Calculated properties

Q: What does r²SCAN give for Nb<sub>3</sub>W<sub>2</sub>Mo<sub>3</sub> [Immm] (+1% biaxial strain in the (001) plane)?
A: The distance from niobium to the furthest atom in its first coordination sphere is 3.234 angstrom and the out-of-plane strain normal to (001) is -0.914 %.

Measurements on TaCo2Al (Fm-3m) find a saturation moment per atom of 0.375 μB (L2_1).
Q: What does r2SCAN+SOC give for Heusler TaCo<sub>2</sub>Al?
A: The magnetic moment is 0.50 μB per atom.